- BInNa2S4 [I-4]: PET-OMAD-S (machine-learned potential) Hill shear modulus 12.67 GPa, isotropic Young's modulus in the Voigt–Reuss–Hill (VRH) scheme 34.35 GPa, elastic tensor component C11 86.91 GPa, elastic tensor component C12 25.10 GPa, elastic tensor component C13 36.25 GPa, elastic tensor component C33 34.74 GPa
- Ga3Sc2 [Immm]: r2SCAN V/N 18.7 Å^3/atom